Simulation summary

We ran DFT (PBEsol) on a tin substitutional on gallium (Sn$_{Ga}$) in AlGaNiO$_4$ (Imma) (1-in-4 replacement) (remark: not the ground state; doubtful: the moment doesn't fit the electron count, so bands are partly filled on this k-mesh) and found that its theoretical gap between filled and empty levels is 0.000 eV.
When a neutral Mg vacancy (site 2 of 3) in Mg3CdZn2Se6 (Cm) (36-atom cell) is calculated with r2SCAN+rVV10 (remark: doubtful: the moment doesn't fit the electron count, so bands are partly filled on this k-mesh), the net spin moment of the cell is 1.758 μB and the largest spin moment on one atom is 0.307 μB.